Computed values

compound; space group; theory; remark; formation energy [eV per atom]
ordered Hg₀.₂₅Zn₀.₇₅Te; R3m; DFT-LDA; -; -0.34
VTi₃Si₂Ge₂; Pmmm; MACE-MPA-0 (machine-learned potential); -; -0.39
Sr₆Te₃S₂Se; C2; DFT (r2SCAN); -; -2.20
Cd3ZnS4; Pmm2; DFT (r2SCAN); -; -0.86
Ag2InGa; P4/mmm; DFT (r2SCAN); -; 0.06
Zr₃CN; R-3; hybrid DFT (HSE06); -; -1.12
Sr2MgSb2; Cmc21; DFT (r2SCAN); -; -1.13
PbSnSe₂; P4/mmm; RPA@r2SCAN; -; -0.52
IrSnTe₄; C2/m; mBEEF; doubtful: it includes the strain energy of another functional's geometry; -0.23
gallium niobate (GaNbO₄); Cmcm; DFT (PBEsol); -; -2.26
Ba2Ir2AgRhB4; C222; PET-OMat-S (machine-learned potential); -; -0.23
BeZnSnPbP₄; I-4; hybrid DFT (HSE06); -; -0.17
In₅Zn; Cmmm; r2SCAN+SOC; doubtful: it includes the strain energy of another functional's geometry; 0.07
Na2LiPSe4; I-4; MS2; doubtful: it includes the strain energy of another functional's geometry; -0.83
BaPdGa; P-6m2; DFT (r2SCAN); -; -0.64
ordered BeZnS₀.₅Te₁.₅; Pmm2; DFT (r2SCAN); -; -0.59
ordered Hf₀.₅Ti₀.₅NiGe₂; P4mm; DFT (PBEsol); -; -0.56
CuAl₄InO₈; R3m; DFT-LDA; -; -2.63
YGaAs2; P-4m2; DFT (r2SCAN); -; -0.70
Na₂RhO₂F; P-3m1; r2SCAN+D3(BJ); -; -1.92
HfIrRhIn; I-4m2; MACE-MPA-0 (machine-learned potential); -; -0.73
In₅Sb₃S₃; Pmm2; DFT (r2SCAN); -; -0.41
Rb₂Cd₂SSe₂; C2/m; r2SCAN+SOC; doubtful: it includes the strain energy of another functional's geometry; -1.08
MgP4; P21/c; DFT (PBEsol); -; -0.33
Sc₃GeSe₂; Immm; hybrid DFT (HSE06); -; -1.58
Cu6ZnGa; P-6m2; DFT-LDA; doubtful: it includes the strain energy of another functional's geometry; -0.11
CaLa2PtAl3Ge2; Amm2; DFT (PBEsol); -; -0.82
K₂TeCl₄; I4/mmm; DFT (PBEsol); -; -1.37
Ga3AlSb3N; Pmm2; DFT (PBEsol); -; -0.07
KMg₃ZnPAs₂; Pmm2; LAK; doubtful: it includes the strain energy of another functional's geometry; -0.64
BaBeAsH; P3m1; RPA@r2SCAN; -; -0.84
Y₂SiSe; I4₁/amd; SCAN+rVV10; doubtful: it includes the strain energy of another functional's geometry; -1.52